compound; symmetry; case; functional; remark; result
alpha-Al₂O₃; No. 167; O self-interstitial, defect charge +1, electron spin 1/2, point symmetry ~C1; r2SCAN on HSE06 geometries; -; "total net spin on aluminum atoms 0.00 electrons; total net spin on oxygen atoms 1.00 electrons"
hydrogenated amorphous silicon, with 10% H (modelled as H12Si108); -; reaction Si-H + H2 → Si-H + H2 of one molecule with one Si-H bond, at one 1.5 Å bond picked as typical, with the attacked Si bonded to H at 1.50, Si at 2.33, Si at 2.35 and Si at 2.48 Å, and the leaving H to 1 Si; rev-vdW-DF2 on r2SCAN+rVV10 geometries; "barely checked against measurements; a learned potential made the glass; other bonds change too; some cells of the glass have a lower form; probably about 0.2 eV too low, to judge by coupled cluster on molecules"; relative TS energy ΔE_TS (w.r.t. the gas-phase reactant and guest-free glass) 2.34 eV
gas-phase dissociative ionization e⁻ + isoprene → CH2CHC(CH2)2⁺ (rearranged) + H + 2 e⁻; -; parent molecule: 2-methyl-1,3-butadiene; CCSD(T)//ωB97X-D3(BJ); -; thermochemical reaction threshold ΔE(0 K) 11.94 eV
Ru(0001) (clean surface); -; reaction EtI → I* + C2H5* (EtI = iodoethane), cell footprint 1.01 nm², gas pressure set to 10 Pa; transition-state theory on rev-vdW-DF2//r2SCAN+rVV10; "this method missed its lab check on sticking probabilities; its electronic state is in doubt; with estimated vibrations"; "log10 of the net rate per site in s⁻¹ at 150 °C, ignoring competing reactions 4.3; log10 of the net rate per site in s⁻¹ at 250 °C, ignoring competing reactions 4.3; log10 of the net rate per site in s⁻¹ at 350 °C, ignoring competing reactions 4.2; log10 of the net rate per site in s⁻¹ at 450 °C, ignoring competing reactions 4.2"
substrate-free Hf₀.₅Zr₀.₅O₂ film with a thickness of 8 cation layers, cut parallel to the (110) plane of the polar Pca21 crystal; -; polar c axis, alternating Hf/Zr planes, 1 × (O → 2 F) per 37 Å² surface cell on each side; r2SCAN+rVV10; "the same calculation in HSE06 missed its lab check; the k-mesh can miss a band edge"; ionization energy from the bulk VBM averaged over both surfaces 8.32 eV
Si; -; defect pair of O in an interstitial position and C in an interstitial position, charge +1, Cs symmetry, local vibrational mode: the 3rd highest of 4; PBEsol at r2SCAN's lattice; -; harmonic frequency calculated in the 64-atom host supercell with one k-point 718 cm-1
H₂* + O* -> OH* + H* step on the Mo(111) slab; -; -; r2SCAN+rVV10//rev-vdW-DF2; not checked against measurements; ΔE_rxn (species adsorbed separately) -0.41 eV
SiO₂ on the (001) surface of Si₀.₇₅Ge₀.₂₅ constrained in plane to the silicon lattice; -; "Si atom (bonded to 3 O at 1.62 to 1.65 Å and 1 Si at 2.51 Å; 1.3 Å from the defect's centre; 5.3 Å into the amorphous SiO2 from the interface) at an O vacancy (charge 0; 4.5 Å into the amorphous SiO2 from the interface) in a stack"; r2SCAN ΔSCF on HSE06 geometries; "atoms' shifts narrowly missed their lab check; one small model of the interface; the alloy is an ordered stand-in; the frozen core made Si's shifts 12% too large in test molecules; includes this model's interface dipole"; ΔBE(Si 2p) vs. the interior average of defect-free Si₀.₇₅Ge₀.₂₅ 3.78 eV